Simulation summary

With rVV10, we obtain for a sheet of PtSSe in R-3m (1 layer) (remark: doubtful) an ionization energy of 5.8 eV. With r2SCAN, we obtain for a (100)-oriented film of AsO5Ta (thickness t ≈ 10 Å (ordered-cell indices)) an ionization energy of 8.0 eV. With HSE06, we obtain for the hexalithium uranate(10-11) surface in #166 (d_slab = 15.5 Å) an ionization energy of 5.7 eV. With WC, we obtain for the InKSe(110) surface in #63 (d_slab = 11.8 Å) an ionization energy of 3.9 eV. Calculations on a (0001)-oriented film of AcAt3 (film thickness ~12 Å) with r2SCAN yield an ionization energy of 5.8 eV. Calculations on the (010) surface of TiSiO4 in Cmmm (12.6 Å film) with LDA+U yield an ionization energy of 7.9 eV. Calculations on the Cd2PbSeTe2(010) surface in #8 (d_slab = 4.5 Å) with HSE06 yield an ionization energy of 5.7 eV. With HSE06, we obtain for the Si5Sn2(100) surface in #12 (hydrogen-terminated film, 16.4 Å thick) an ionization energy of 4.7 eV. Calculations on the CdPb3SeTe3(010) surface in #8 (d_slab = 11.0 Å) with r2SCAN yield an ionization energy of 4.7 eV. Calculations on a two-dimensional (2D) nanosheet of AsS2 in #5 (2 monolayers) with r2SCAN+D3(BJ) (remark: doubtful: the cells may differ in a second way, such as a distortion that only some of them made, so their differences needn't come from the stated change) yield an ionization energy of 5.7 eV. Calculations on the As2BaHf(11-20) surface in #166 (d_slab = 8.0 Å) with mBEEF yield an ionization energy of 3.6 eV. With r2SCAN, we obtain for the pyrite-type iron ditelluride(001) surface (d_slab = 15.4 Å) an ionization energy of 4.9 eV. Calculations on a two-dimensional (2D) nanosheet of Mo2SSe2Te with HSE06 (remark: doubtful) yield an ionization energy of 5.4 eV. With r2SCAN+D3(BJ), we obtain for a two-dimensional (2D) nanosheet of O7SeTe2 in #31 (2 monolayers) an ionization energy of 8.4 eV. Calculations on the AuPSr(100) surface in #109 (d_slab = 4.3 Å) with r2SCAN yield an ionization energy of 2.0 eV. With LDA, we obtain for the (11-20) surface of MgSnO3 in R3c (10.5 Å film) an ionization energy of 6.9 eV. With TM, we obtain for the Cl2SiSr3(100) surface in #71 (d_slab = 12.2 Å) an ionization energy of 2.4 eV. With r2SCAN+D3(BJ), we obtain for the Na2RbSe4Ta(100) surface in #121 (d_slab = 15.1 Å) an ionization energy of 6.1 eV. With r2SCAN, we obtain for the AsCdInS(11-20) surface in #160 (d_slab = 12.7 Å) an ionization energy of 5.5 eV. With r2SCAN+D3(BJ)-ATM, we obtain for the (311) surface of Li2O in Fm-3m (5.5 Å film) an ionization energy of 3.8 eV. Calculations on a V(Mo)^× center (next to 1 S and 5 Se) in a sheet of Mo3S2Se4 (27-site supercell) with HSE06 (remark: doubtful) yield an ionization energy of 5.4 eV. Calculations on the Cd2HgMg2S5(010) surface in #8 (d_slab = 4.1 Å) with PBEsol yield an ionization energy of 6.2 eV. With r2SCAN, we obtain for the (100) surface of EuI2 in Pnma (12.1 Å film) an ionization energy of 4.2 eV. Calculations on the BrCl6Cs2Cu(100) surface in #139 (d_slab = 7.5 Å) with HSE06 yield an ionization energy of 7.5 eV. Calculations on the Ba2MgO3(001) surface in #15 (d_slab = 18.7 Å) with r2SCAN+D3(BJ) yield an ionization energy of 4.3 eV. With HISS+SOC, we obtain for the (100) surface of BaBiS2F in P4/nmm (6.3 Å film) an ionization energy of 4.6 eV. Calculations on the NiO6PtSr2(11-20) surface in #148 (d_slab = 8.3 Å) with HSE06 yield an ionization energy of 6.5 eV. Calculations on the (11-20) surface of PdNiF6 in R-3 (9.8 Å film) with r2SCAN yield an ionization energy of 8.6 eV. With vdW-DF3-opt2, we obtain for the (001) surface of Mg3WN3 in Cmcm (4.4 Å film) an ionization energy of 3.2 eV. With HSE12s, we obtain for a sheet of Ca2MnBr6 in C2/m (2 layers) an ionization energy of 7.9 eV. Calculations on the Cd3MgS3Se(010) surface in #8 (d_slab = 10.3 Å) with HSE06 yield an ionization energy of 6.6 eV. With HISS, we obtain for the HfO4V(001) surface in #14 (d_slab = 14.6 Å) an ionization energy of 6.0 eV.